First-principles data

With r²SCAN-D4//ωB97X-D3(BJ), we obtain for Pt(CH₃)₂(cod) + Si₂Cl₆ → Pt(SiCl₃)(CH₃)(cod) + SiCl₃CH₃ in the gas phase (cod = 1,5-cyclooctadiene) (cod: 1,5-cyclooctadiene) (remark: not checked against measurements; part of the path wasn't followed, so the barrier may be higher) a transition-state enthalpy at 298 K (relative to the separated reactants, singlet path, step 2 of 2) of -12.7 kJ/mol.